## Sr4TaVN2O6 (Amm2)
DD-PBE0 results
calculated bandgap: 2.5 eV